Computed values

HSE06@PBE predicts that the (100) face of In2AlAs3 in I-4m2 (10.5 Å thick film) has a calculated bandgap energy of 1.41 eV. HSE06 gives an atomically thin sheet of Mo4SeS5Te2 (remark: doubtful) an ionization potential of 5.91 eV. PBE+D3(BJ) predicts that the (11-20) face of SrCaO2 in P-6m2 (6.8 Å thick film) has an ionization potential of 2.17 eV. PBEsol gives the point defect Cl_O (site 1 of 6) in Ba3Sr3P4O16 in C2/m (1 out of 16) an a-axis length of 13.79 Å, a length of lattice vector b of 5.423 Å, a lattice parameter c of 10.95 Å, an avg. dopant–NN distance of 2.806 Å and a lattice volume change on a per-atom basis of 13.55 %.